Calculated properties

Within r2SCAN+rVV10, a hexagonal Cr2AlC(0001)/cubic ZrO2(111) stack is found to have a d_min (film–substrate) of 1.99 angstrom and an interfacial dipole shift of 0.746 eV.
Within r2SCAN, Sn solute in Ag at 800 K is found to have a Gibbs free energy of grain boundary segregation of -0.116 eV, a segregation energy at the most favourable site of -0.277 eV and a solute misfit volume of 5.85 Å3.